Within HSE06 on r²SCAN+rVV10 geometries, a polar o-phase (Pca21) ZrO2 (001) film with 6 layers of metal ions and vacuum on both sides (polar c direction, ε∥ = +1.5% (biaxial), each 27 Å² cell carrying 1 extra OH⁻ on its positive surface and 1 extra H⁺ on its negative surface) (remark: not checked against measurements; rough, as the bare film leaves this phase) is found to have an E(products) − E(reactants) per pair of charges put on the faces when the bare slab takes up H2O of -0.452 eV.
Within r²SCAN on r²SCAN+rVV10 geometries, an unsupported (010) nanosheet comprising 6 cationic layers of antipolar Pbca-HfO2 (H2O adsorbed on both surfaces at 2 per 50 Å² each, indexed to lattice parameters 10.0, 5.2 and 5.0 Å) (remark: the same calculation in r2SCAN+rVV10 missed its lab check; the bare film is only metastable) is found to have a ΔE per adsorbed H2O with respect to the clean film (negative when adsorption is favored) of -2.368 eV.
Within LDA on r²SCAN+rVV10 geometries, a polar o-phase (Pca21) Hf0.5Zr0.5O2 (011) film with 8 layers of metal ions and vacuum on both sides (polarization along c, alternating Hf and Zr planes, each surface with 1 × (3 O → 2 N) per 37 Å²) (remark: not checked against measurements; includes the effect of the field from its faces' net charge; the bare film is only metastable) is found to have an oxygen-to-nitrogen exchange reaction energy of the bare film with NH3, evolving H2O, per 3 O replaced by 2 N (negative when favoured) of 4.174 eV.